RbK5AsBi (space group P-6m2, No. 187)
functional: optB88-vdW
density of states N(E) averaged over approximately EF ± 0.4 eV: 0.804 states/eV per atom

Ag2SiSeTe2 (space group Cmc2_1, No. 36), (0 1 0) facet, 3.7 Å thick film
functional: HISS
E_vac − E_CBM: 3.41 eV

Hf6FeNi (space group C2/m)
functional: r²SCAN
length of lattice vector a: 6.354 Å
lattice parameter b: 6.354 Å
c: 8.080 Å

In2Ga6As5Sb3 (space group P3m1, No. 156)
functional: LDA
computed E_gap (HOMO-LUMO): 0.000 eV

UGeO4 (space group I4_1/a, No. 88), neutral Ge on the U site, 24-atom supercell
functional: PBEsol
average outward movement of the atoms coordinating the defect site: 0.074 Å
max. displacement of host atoms: 0.158 Å

tetradymite (Bi2Te2S), Gd-for-Bi substitution, substituted fraction x = 1/14
functional: rVV10
net spin magnetization integrated over the cell: 7 μB
maximum local spin moment: 6.878 μB

CaBi2O4 (space group C2/m, No. 12), (0 1 0) facet, 8.8 Å thick film
functional: SevenNet-0 (machine-learned potential)
surface energy γ: 0.71 J/m^2

MAX-phase Ti2GaN, (10-10) facet, 5.2 Å thick film
functional: r²SCAN
density of states N(E) averaged over approximately EF ± 0.2 eV: 0.649 states/eV per atom

Sb3AsS6 (space group Pmc2_1, No. 26), ultrathin sheet, 2 layers thick
functional: LDA
remark: doubtful
E_vac − E_CBM: 5.07 eV

Ga4Al3P3Sb4 (space group R3m, No. 160), Si-for-P substitution (site 3 of 3), 16.7% Si doping
functional: r²SCAN+D3(BJ)
remark: doubtful
net spin magnetization integrated over the cell: 0.144 μB
maximum local spin moment: 0.034 μB

RhAsS (space group Pca2_1, No. 29), (0 1 0) facet, 17.3 Å thick film
functional: r²SCAN
surface energy γ: 1.51 J/m^2

BaCaCoWO6 (space group F-43m, No. 216)
functional: r²SCAN
net magnetic moment μ: 0.30 Bohr magnetons per atom

Cd5S3Te2 (space group Cm), Se substituting for S (site 2 of 3), 1 in 9
functional: r²SCAN
length of lattice vector a: 7.547 Å
lattice parameter b: 4.357 Å
c: 18.00 Å
average distance from the dopant site to its 4 nearest neighbors: 2.684 Å
ΔV/V (per-atom volumes): 0.854 %

Sr3Ca4 (space group I4/mmm, No. 139), (0 0 1) facet, 15.1 Å thick film
functional: WC
density of states N(E) averaged over approximately EF ± 0.2 eV: 1.081 states/eV per atom

PtTe2 (space group P-3m1, No. 164), Sb-for-Pt substitution, substituted fraction x = 1/9
functional: r²SCAN
remark: doubtful
energy of substitution: 1.56 eV

Sc2PS (space group Pmmn, No. 59)
functional: r²SCAN
density of states N(E) averaged over approximately EF ± 0.4 eV: 0.359 states/eV per atom